DFT results

ZrSSe, sheet | HSE06 hybrid DFT | CBM depth below vacuum: 4.94 eV
Ge2NCl (space group Pmn21), ultrathin sheet, number of layers: 2 | DFT-LDA | CBM depth below vacuum: 4.88 eV
Sb2Se2Te (space group R3m), sheet, 3 layers | r2SCAN+D3(BJ) (remark: doubtful) | CBM depth below vacuum: 4.14 eV
AlN, film, in (001) orientation,, approx. thickness 8 Å, Ga instead of the outermost Al | revPBE | CBM depth below vacuum: 3.25 eV